With RPBE ΔSCF on r2SCAN+rVV10 geometries, we obtain for an O atom (bonded to 2 H, and to Ir of the surface) of intact adsorbed H2O on bare Ir(111) (coverage 0.98 per nm²) (remark: not checked against measurements) an E_B(O 1s) + Φ(adsorbate-free surface) − E_B(O 1s of O bonded to 2 H in gas-phase H2O) of -1.46 eV.